an O vacancy with added S near the interface of amorphous HfO2 on amorphous InGaZnO4, 0.8 Å into the amorphous InGaZnO4 from interface 1 / HSE06 hybrid DFT (remark: one site in one model; a metastable level; the glass itself may hold the carrier; includes a wider rearrangement of the stack; this method missed its lab check) / E(+1/0) − EV, with EV of amorphous InGaZnO4 1.79 eV
gas-phase reaction CH2CCCCH2 → CH2CCCCH + H / optB88-vdW//PBE0-D3(BJ) / reaction enthalpy at 298 K 345.8 kJ/mol
bare (0001) face of ruthenium, reaction Ru(dmbd)(CO)3 → Ru(dmbd)(CO)2* + CO* (Ru(dmbd)(CO)3 = tricarbonyl(2,3-dimethylbutadiene)ruthenium) at a full inhibitor layer of butanal (bound by butanal → C4H7O* + ½ H2; 3.8 per nm²), less one molecule per cell,, 1.57 nm² periodic slab, gas held at 10 Pa / transition-state theory on r²SCAN+rVV10 (remark: not checked against measurements; a higher saddle may lie on the way; an unconfirmed saddle; the inhibitors move aside, over an unknown barrier; the rate leaves out the wait in a deeper state, so may be far too fast; with estimated vibrations) / decadic logarithm of the reverse reaction rate constant, k in s⁻¹, at 250 °C 11.6 / log10 of the reactive sticking probability at 250 °C 0.0
gas-phase ion-pair formation e⁻ + AlPhCl2 → AlCl2⁻ + Ph⁺ + e⁻ / ωB97M-V//ωB97X-D3(BJ) (remark: not checked against measurements) / thermochemical reaction threshold ΔE(0 K) 9.77 eV
gaseous RuO2(OH), name: hydroxodioxoruthenium / binary-encounter-Bethe (BEB) theory on Hartree-Fock orbitals with an ωB97M-V threshold (remark: not checked against measurements; its ionization threshold is unsure; Hartree-Fock's electronic state may differ from DFT's) / total electron-impact ionization cross section at 100 eV 8.30 Å² / total electron-impact ionization cross section at 200 eV 7.32 Å² / total electron-impact ionization cross section at 500 eV 4.68 Å² / total electron-impact ionization cross section at 1000 eV 2.94 Å²
hydroxylated m-ZrO2(-111) with 4.5 bridging OH/nm², band of the O-H stretch of OH bonded to two Zr (5 modes per cell) at the reacting site before the step O-H* + HfCl4 → O-HfCl3* + HCl, in-plane cell area of 1.3 nm² / r²SCAN+rVV10 / average length of the stretching bonds 0.964 Å / longitudinal Cartesian force constant between the bonded atoms 48.3 eV/Å²
WC [P-6m2], interstitial O, most stable site, O next to 3 W and 6 C, O taken from H2O with release of H2 / RPBE on rescaled r²SCAN geometries (remark: not checked against measurements) / heat of solution without zero-point correction 4.85 eV / ΔE_sol (with r2SCAN ZPE correction) 4.70 eV
ABC-type thermal ALD of TiAl (A = TiI4, B = AlCl3, C = H2) on the Al-terminated γ-TiAl(110) surface, doses: 10 Pa for 2 s then 100 Pa for 10 s then 100 Pa for 10 s, with 5 s purges / a mean-field microkinetic model on r²SCAN+rVV10//rev-vdW-DF2 (worse than guessing on published processes) (remark: this model missed its lab check; saturation is unsure, as dense layers rebuild the surface; the slab's lower magnetic state isn't used; etching; that may be false, as this functional puts deposition too far uphill) / net number of Al atoms deposited per unit area per cycle at 300 °C -0.29 atoms/nm² / net number of Ti atoms deposited per unit area per cycle at 300 °C -0.29 atoms/nm²
adatom of silicon on the RhAl(110) surface terminated by a mixed aluminum–rhodium layer, Si at 1.3 at./nm², strongest binding site / rev-vdW-DF2 / vertical offset of Si above the highest atoms of the clean substrate 1.68 Å / Si–Rh nearest-neighbour distance 2.31 Å / Si–Al nearest-neighbour distance 2.81 Å / Bader net atomic charge Q(Si) 0.47 e
WF6 at bare θ-TaN(0001) with Ta termination, adsorbed without dissociation, 1.12/nm² / r²SCAN+rVV10 (remark: this method missed its lab check; the surface is metastable, as it has a lower form; at best metastable, as a reacted form is lower in r2SCAN+rVV10) / E_ads (negative for stable adsorption) -3.00 eV
polar orthorhombic (Pca21) HfO2 with Y on 6.25% of the cation sites and Nb on 6.25% of the cation sites, stress-free, one quasi-random Hf28Y2Nb2O64 cell / r2SCAN meta-GGA (remark: not checked against measurements) / bulk modulus K (VRH) 211 GPa / Hill-averaged shear modulus 112 GPa
indium interstitial in amorphous Si4O5N2, charge state q = +3, electron chemical potential at midgap, average over the cells' most stable sites / DD-PBE0 on r²SCAN geometries (remark: not checked against measurements; a learned potential made the glass) / solution energy relative to a free In atom 2.93 eV
Ir(111)-(2×2)-O (θ = 1/4, fcc sites), surface Ir atom (bonded to 9 Ir, and to I of the adsorbate; 1.2 Å below the adsorbate-free surface's top heavy atom) beside intact adsorbed SiH2I2, surface coverage 0.98 nm⁻² / r²SCAN+rVV10 (remark: at best metastable, as a reacted form is lower) / shortest Ir-Ir bond distance 2.71 Å / largest bond length d(Ir–Ir) 2.74 Å / length of the Ir-I bond to the adsorbed species 2.65 Å
reaction cyclo[CH(SiI)CHCHCHCH]* → cyclo[CH(Si)CHCHCHCH]* + I* on Si-terminated hexagonal MoSi2(10-11) / harmonic transition-state theory on rev-vdW-DF2 (remark: this method missed its lab check on barriers) / log10 k_fwd (s⁻¹) at 200 °C 7.2 / log10 k_fwd (s⁻¹) at 300 °C 8.0 / log10 k_fwd (s⁻¹) at 400 °C 8.7
gaseous SiCpH2, name: (cyclopentadienyl)dihydridosilicon / ωB97X-D3(BJ) / zero-point vibrational energy 2.717 eV
aqueous cleavage of the Si-C bond of Si(OH)3-C2H5 (a cluster model of a low-k film, as made or after a plasma) by HF, 3 additional explicit H₂O, etchant at 1 mol L⁻¹, associative reaction path / DLPNO-CCSD(T)/CBS//B3LYP-D4 plus ωB97M-V/SMD solvation (remark: this method missed its lab check; the change with temperature is unreliable) / log10 k (Eyring, per bond, k in s⁻¹, 80 °C, 1 M etchant) -14.0
aqueous [CoCl3(H2O)3], octahedral, singlet / B3LYP-D4/C-PCM with no outer waters / O–H distance for the bond involving the most positive hydrogen atom 0.974 Å / zero point energy EZP 212.6 kJ/mol / cobalt coordination number (CN) 6
adsorbed SiCl4 on α-quartz SiO2(0001) carrying 9.7 F per square nanometre, adsorbed without dissociation, 0.70/nm² / RPBE-D3//r²SCAN+rVV10 (remark: not checked against measurements) / E_ads (negative for stable adsorption) -0.25 eV
interstitial hydrogen in amorphous indium gallium zinc oxide (In:Ga:Zn = 4:2:3), averaged across sites / DD-PBE0 (remark: a learned potential made the glass; not checked against measurements; only 10 of 24 sites gave a value; a larger cell would probably lower r2SCAN's barrier at most sites) / Ea,min of the single hop from H on metal to hydroxyl, q = -1 1.20 eV
bare Cu(111), reaction RuO4 → RuO4* (between the inhibitors) at a full inhibitor layer of benzotriazole (bound by benzotriazole → C6H4N3* + ½ H2; 4.7 per nm²), 1.48 nm² cell, gas at 10 Pa / transition-state theory on rev-vdW-DF2//r²SCAN+rVV10 (remark: not checked against measurements; from a constrained structure, not a true saddle; the adsorbed precursor is ionized, so this holds only at about one per cell; the inhibitors move aside, over an unknown barrier; the top may be a constrained point on the way into the layer; with estimated vibrations) / log10 k_fwd (k_fwd in s⁻¹, adsorbed reactant) at 250 °C -4.3
gaseous MoH(OB(OSiH3)2)Cp2 / ωB97X-D3(BJ) / magnitude of the dipole moment 5.16 D
the gas-phase ligand exchange GaF3 + Zn(C2H5)2 → Ga(C2H5)F2 + Zn(C2H5)F / ωB97M-V//ωB97X-D3(BJ) (remark: not checked against measurements) / enthalpy of reaction at 298 K -60.9 kJ/mol / reaction Gibbs energy ΔrG at 100 °C and 1 bar -66.1 kJ/mol / reaction Gibbs energy ΔrG at 200 °C and 1 bar -67.6 kJ/mol / reaction Gibbs energy ΔrG at 300 °C and 1 bar -69.0 kJ/mol / reaction Gibbs energy ΔrG at 400 °C and 1 bar -70.3 kJ/mol
aqueous cleavage of the B-O bond of [B(OH)3-OSiH3]⁻ (a cluster model of borosilicate glass) by F⁻, dissociative route in 1 M etchant with 3 extra explicit solvent waters / DLPNO-CCSD(T)/CBS//B3LYP-D4 plus ωB97M-V/SMD solvation (remark: this method missed its lab check; continuum solvation is poor at so high a charge) / Gibbs energy of activation at 25 °C taken as the largest increase from the reactants or any preceding minimum 67.7 kJ/mol / log10 k (Eyring, per bond, k in s⁻¹, 25 °C, 1 M etchant) 0.9
SiBr2Cl on Si-terminated TaSi2(10-12) / RPBE//rev-vdW-DF2 (remark: the same calculation in rev-vdW-DF2 missed its lab check; some starts fell apart, so it may be short-lived) / formation energy ΔEf with respect to gaseous HCl, SiH4, HBr and H2 -2.16 eV
aqueous Si–Si hydrolysis of the silicon model cluster Si(OH)F2–SiH3, associative pathway in pure water, 3 extra explicit H2O / LC-ωPBE-D3(BJ)/SMD//B3LYP-D4 (remark: this method missed its lab check) / ΔG of the reactant complex vs. separated reactants (25 °C) 12.9 kJ/mol / ΔG(separated reactants → TS1) for Si-O formation with 2 H transfers at 25 °C 50.3 kJ/mol / free energy ΔG of the reaction intermediate referenced to infinitely separated reactants (adduct, 25 °C) 33.3 kJ/mol / second transition-state free energy at 25 °C for silicon–silicon bond cleavage with 3 hydrogen transfers, referenced to infinitely separated reactants 109.0 kJ/mol / Gibbs free energy change from the separated reactants to the product complex at 25 °C -95.7 kJ/mol
Br–Lu pair (neutral atoms, isolated), lowest-energy spin-unrestricted solution found / scalar-relativistic r²SCAN / ⟨S²⟩(R = 1.4 Å) 0.00 / ⟨S²⟩(R = 1.5 Å) 0.00 / ⟨S²⟩(R = 1.6 Å) 0.00 / ⟨S²⟩(R = 1.8 Å) 0.00 / ⟨S²⟩(R = 2 Å) 0.00 / ⟨S²⟩(R = 2.2 Å) 0.00
gaseous SiOFBr, name: bromofluorooxosilicon / r²SCAN-D4//ωB97X-D3(BJ) (remark: this method's mean absolute error is over its lab check's limit) / vertical ionization potential 11.12 eV
(001) facet of CuCl2, reaction Cu* + Cl* + HBr(g) → CuBr* + HCl(g) at a top Cu atom (originally bonded to 4 Cl), surface area of 1.67 nm² per cell / RPBE//r²SCAN+rVV10 (remark: not checked against measurements; a lower magnetic state may exist; its electronic state is in doubt) / reaction energy of the ligand's uptake -0.08 eV
InP, interstitial In, charge +2, spin 1/2, about Td symmetry, nucleus: P with 4 In at 2.54 to 2.57 Å, 6.46 Å from the atom with the most spin, mean of 12 alike / DD-PBE0 on HSE06 geometries / net unpaired spin inside the atomic Voronoi polyhedron 0.013 electrons
Mg/Ti co-substituted wurtzite AlN with cation-site fractions of 12.5% Mg and 12.5% Ti, fully relaxed, single Al36Mg6Ti6N48 SQS / r²SCAN+rVV10 / calculated density 3.314 g/cm³ / effective frequency of polar phonons polarized perpendicular to c 636 cm^-1 / effective frequency of polar phonons polarized along c 554 cm^-1
amorphous indium-gallium oxide (1:2 In:Ga), O atom (neighbours Ga at 1.86 Å (which has 5 O), Ga at 1.90 Å (5 O), In at 2.12 Å (4 O); 3.18 Å from the defect) at an O vacancy (charge +1; the missing O was bonded to 1 In and 3 Ga; nearest metals In at 2.0 Å, Ga at 2.1 Å, Ga at 2.2 Å, Ga at 2.4 Å and Ga at 3.1 Å) / HSE06 on r²SCAN geometries (remark: a learned potential made the glass; this form is never the stable one in HSE06) / s-orbital spin population in the atom's PAW sphere 0.010 electrons / atomic p spin population (PAW sphere) 0.063 electrons
AlAs, substitutional Zr on the Al site, q = +1, n_def = 1 × 10²⁰ cm⁻³, no scattering by free carriers / PBEsol (partly with r²SCAN force constants) + T-matrix and Boltzmann transport (remark: the same calculation in r2SCAN missed its lab check on dopants that give free carriers) / mean phonon-defect scattering rate at 0.5 THz (mass perturbation only) 0.015 ns⁻¹ / mean phonon-defect scattering rate at 1 THz (mass perturbation only) 0.33 ns⁻¹ / mean phonon-defect scattering rate at 1.5 THz (mass perturbation only) 3.3 ns⁻¹ / mean phonon-defect scattering rate at 2 THz (mass perturbation only) 33 ns⁻¹ / mean phonon-defect scattering rate at 3 THz (mass perturbation only) 22 ns⁻¹ / mean phonon-defect scattering rate at 4 THz (mass perturbation only) 18 ns⁻¹